Calculated properties

| crystal | symmetry | case | functional | remark | defect formation enthalpy ΔHf [eV] |
|---|---|---|---|---|---|
| RbMgH2F | P4/mmm | neutral Mg vacancy, 40-atom cell, from the pure elements | AM05 | doubtful: it includes the strain energy of another functional's geometry | 5.68 |
| monoclinic PdBa6N | C2/m, no. 12 | neutral missing barium atom (14-fold site), 32-site supercell, all Δμ = 0 relative to the elemental phases | PET-MAD-S 1.6 (machine-learned potential) | - | 1.00 |
| hexagonal FeMn3Sc2 | P6_3/mmc, no. 194 | neutral antisite manganese on the iron sublattice, 36-site supercell, all Δμ = 0 relative to the elemental phases | DFT (PBEsol) | - | 0.19 |
| hexagonal SnHf3N2 | P6_3/mmc, no. 194 | neutral missing nitrogen atom, 36-site supercell, all Δμ = 0 relative to the elemental phases | DFT (PBEsol) | - | 3.51 |